First-principles data

DFT-r2SCAN run on YPd2Ga4 (space group Pnma) finished: states at the Fermi level = 0.33 per eV per atom
DFT-r2SCAN run on monoclinic HfNb8 (space group C2/m) finished: mean Bader charge (Hf) = 0.71 e, mean Bader charge (Nb) = -0.09 e
DFT-HSE06 run on Cs6AuI2Br3 (space group C2/m) finished: computed least direct gap = 4.08 eV, computed band gap with spin-orbit coupling = 3.93 eV, computed least direct gap with spin-orbit coupling = 4.02 eV
r2SCAN+rVV10 run on monoclinic As2K3NdS8 (space group C2/c) finished: electron effective mass = 0.98 electron masses